First-principles data

formula; space group; case; method; energy relative to the Imm2 order with 33% unlike pairs [meV/atom]
ordered Ta0.5Nb0.5P; Imm2; Imm2 configuration, 17% heteroatomic pairs; LDA; 0.206